{"compound": "Rh4Ru", "space_group": "I4/m, no. 87", "method": "DFT (PBEsol)", "computed band gap [eV]": 0.00}
{"compound": "Ti6C3O2", "space_group": "C2/m", "method": "hybrid DFT (HSE06)", "computed band gap [eV]": 0.00}
{"compound": "FrMnBr3", "space_group": "P63/mmc", "system": "(10-10) surface, 13.2 Å film", "method": "hybrid DFT (HSE06)", "remark": "not the ground state", "computed band gap [eV]": 4.02}
{"compound": "ordered TiAuAl0.5In0.5", "space_group": "Amm2, no. 38", "method": "hybrid DFT (HSE06)", "computed band gap [eV]": 0.00}
{"compound": "Ag2SiSe3(100) surface", "space_group": "Cmc2_1, no. 36", "system": "18.0 Å film", "method": "DFT (PBEsol)", "computed band gap [eV]": 0.92}
{"compound": "CaHf4Zn5", "space_group": "P4/mmm", "system": "(110) surface, 7.0 Å film", "method": "HSEsol", "computed band gap [eV]": 0.00}
{"compound": "Al4AuAg3S2Te6", "space_group": "P1, no. 1", "method": "hybrid DFT (HSE06)", "computed band gap [eV]": 1.77}
{"compound": "CoRh2IrZr4", "space_group": "Pm, no. 6", "method": "DFT (r2SCAN)", "computed band gap [eV]": 0.00}
{"compound": "ordered Mg0.5Hg0.5S", "space_group": "Cm, no. 8", "method": "hybrid DFT (HSE06)", "computed band gap [eV]": 1.94}
{"compound": "Au2Pd6Zr(100) surface", "space_group": "C2/m, no. 12", "system": "8.4 Å film", "method": "DFT (PBEsol)", "computed band gap [eV]": 0.00}
{"compound": "Mg2CdS3", "space_group": "Cm, no. 8", "method": "hybrid DFT (HSE06)", "computed band gap [eV]": 3.33}
{"compound": "orthorhombic strontium stannate(001) surface", "space_group": "Pnma, no. 62", "system": "8.6 Å film", "method": "HSE12s", "computed band gap [eV]": 3.16, "experimental value": "bulk SrSnO3 (Pnma): band gap 4.16 eV"}
{"compound": "Hf2SnSe6", "space_group": "C2/m", "method": "rVV10", "computed band gap [eV]": 0.00}
{"compound": "Ba2Pt4GeSb3", "space_group": "P-4m2", "method": "OFR2", "computed band gap [eV]": 0.00}
{"compound": "PdAu3Al", "space_group": "C2/m", "method": "DFT (r2SCAN)", "computed band gap [eV]": 0.00}
{"compound": "Hf2MgO5", "space_group": "Cmcm, no. 63", "method": "PBE0@PBE", "computed band gap [eV]": 7.32}
{"compound": "CuAl2PSe2", "space_group": "F222", "method": "hybrid DFT (HSE06)", "computed band gap [eV]": 2.08}
{"compound": "YLaSbO2(100) surface", "space_group": "I4mm, no. 107", "system": "5.9 Å film", "method": "hybrid DFT (HSE06)", "computed band gap [eV]": 0.00}
{"compound": "TaNiGa", "space_group": "I4mm", "system": "(110) surface, 12.1 Å film", "method": "DFT (PBEsol)", "computed band gap [eV]": 0.00}
{"compound": "ordered Cd0.25Zn0.75S0.75Se0.25(010) surface", "space_group": "Cm, no. 8", "system": "3.9 Å film", "method": "N12-SX", "computed band gap [eV]": 3.91}
{"compound": "PtTa2(001) surface", "space_group": "I4/mmm, no. 139", "system": "12.7 Å film", "method": "TM", "computed band gap [eV]": 0.00}
{"compound": "KHBr2(11-20) surface", "space_group": "P6_3/mmc, no. 194", "system": "5.1 Å film", "method": "hybrid DFT (HSE06)", "computed band gap [eV]": 5.83}
{"compound": "FeCuO", "space_group": "P4/nmm", "method": "DFT-LDA", "remark": "not the ground state", "computed band gap [eV]": 0.00}
{"compound": "FeCo2Pt", "space_group": "I-4m2", "system": "(100) surface, 5.4 Å film", "method": "HISS", "computed band gap [eV]": 0.00}
{"compound": "NiPd2Co4(11-20) surface", "space_group": "R3m, no. 160", "system": "6.4 Å film", "method": "DFT (r2SCAN)", "computed band gap [eV]": 0.00}
{"compound": "ordered In0.8Ga0.2P0.6As0.4(100) surface", "space_group": "Imm2, no. 44", "system": "6.2 Å film", "method": "DFT (r2SCAN)", "computed band gap [eV]": 0.87}
{"compound": "Zr4GeSi", "space_group": "P4/mcc", "method": "HISS", "computed band gap [eV]": 0.00}
{"compound": "Ir4YBiO12", "space_group": "C2/m", "method": "DFT (PBEsol)", "computed band gap [eV]": 0.00}
{"compound": "Ga3PtMg", "space_group": "I4mm, no. 107", "method": "hybrid DFT (HSE06)", "computed band gap [eV]": 0.00}
{"compound": "InCu8(100) surface", "space_group": "I4/mmm, no. 139", "system": "3.9 Å film", "method": "hybrid DFT (HSE06)", "computed band gap [eV]": 0.00}
{"compound": "ordered Ga1.5Al0.5NP(11-20) surface", "space_group": "R3m, no. 160", "system": "7.0 Å film", "method": "hybrid DFT (HSE06)", "computed band gap [eV]": 1.83}
{"compound": "IrBi2", "space_group": "C2/m", "system": "(001) surface, 11.7 Å film", "method": "hybrid DFT (HSE06)", "computed band gap [eV]": 0.00, "experimental value": "bulk IrBi2 (phase not stated): band gap 0 eV (a metal, no gap)"}